tetragonal (P42/nmc) ZrO2 with Sn on 3.12% of the cation sites, stress-free, one quasi-random Zr31SnO64 cell
functional: r2SCAN+rVV10
Sn effective coordination number: 5.2
average first-shell bond length of Sn: 2.052 angstrom
Zr effective coordination number: 6.6
average first-shell bond length of Zr: 2.154 angstrom
O effective coordination number: 3.3
average first-shell bond length of O: 2.152 angstrom

Sn-doped monoclinic HfO₂ (P21/c) with 18.8% of cation sites substituted, zero stress, one Hf₂₆Sn₆O₆₄ special quasirandom structure (SQS)
functional: r2SCAN+rVV10
Sn effective coordination number: 6.3
average first-shell bond length of Sn: 2.098 angstrom
Hf effective coordination number: 6.6
average first-shell bond length of Hf: 2.123 angstrom
O effective coordination number: 3.4
average first-shell bond length of O: 2.121 angstrom

tetragonal (P42/nmc) Hf0.5Zr0.5O2 with Sn on 12.5% of the cation sites, stress-free, one quasi-random Hf14Zr14Sn4O64 cell
functional: r2SCAN+rVV10
Sn effective coordination number: 5.7
average first-shell bond length of Sn: 2.065 angstrom
Hf effective coordination number: 6.4
average first-shell bond length of Hf: 2.128 angstrom
Zr effective coordination number: 6.4
average first-shell bond length of Zr: 2.139 angstrom

Pca2₁ HfO₂ with 6.25% Sn on the cation sites, (001)-oriented film at -2% biaxial strain, single Hf₃₀Sn₂O₆₄ special quasirandom structure
functional: r2SCAN+rVV10
Sn effective coordination number: 6.7
average first-shell bond length of Sn: 2.105 angstrom
Hf effective coordination number: 6.8
average first-shell bond length of Hf: 2.116 angstrom
O effective coordination number: 3.4
average first-shell bond length of O: 2.113 angstrom

Sn-doped monoclinic Hf₀.₅Zr₀.₅O₂ (P21/c) with 6.25% of cation sites substituted, film constrained in plane to the (001) net of the polar phase, biaxially strained by -2%, own lowest-energy orientation, alloy modeled by one Hf₁₅Zr₁₅Sn₂O₆₄ SQS
functional: r2SCAN+rVV10
Sn effective coordination number: 6.4
average first-shell bond length of Sn: 2.091 angstrom
Hf effective coordination number: 6.7
average first-shell bond length of Hf: 2.110 angstrom
Zr effective coordination number: 6.6
average first-shell bond length of Zr: 2.121 angstrom